Calculated properties

crystal; case; method; remark; breaking B-H bond distance at the TS [angstrom]; ν_imag of the transition state (magnitude, slab frozen) [cm⁻¹]; net QTAIM charge on the adsorbate in the transition state [e]; ΔE_ZPE‡ for the forward reaction [eV]
BH* → B* + H* on F-precovered Ir(211) (14.6 F/nm²); 1.09 nm² cell; rev-vdW-DF2; "the layer has a lower arrangement that the search missed; the layer rearranges into a lower form than its reference"; 1.98; 371; 0.39; -0.08
bond-breaking step BH3* → BH2* + H* on fluorine-precovered ruthenium (0001), 11.8 F nm⁻²; 1.02 nm² cell; rev-vdW-DF2; the barrier may be too high, as the path starts above the reactants' lowest state; 2.44; 158; -0.07; -0.11